rev-vdW-DF2 run on solid Cu(acac)2, molecular crystal, space group P21/c, 2 formula units per primitive cell finished: average Cu-O bond distance = 1.938 angstrom, shortest intermolecular d(C···H) = 2.70 angstrom, shortest intermolecular d(O···H) = 2.47 angstrom, shortest intermolecular d(O···C) = 3.17 angstrom, shortest intermolecular d(Cu···C) = 3.07 angstrom
rev-vdW-DF2 run on solid Cu(C7H10)(C5F7O2) (C7H10 has SMILES C=C(C)C#CCC, C5F7O2 has SMILES O=C(C(F)=C([O-])C(F)(F)F)C(F)(F)F), molecular crystal, sp. gr. P21/c, Z(primitive) = 4 finished: average Cu-O bond distance = 1.953 angstrom, average Cu-C bond distance = 1.950 angstrom, shortest intermolecular d(F···H) = 2.33 angstrom, shortest intermolecular d(F···C) = 3.13 angstrom, shortest intermolecular C···C distance = 3.44 angstrom, shortest intermolecular Cu···Cu distance = 3.85 angstrom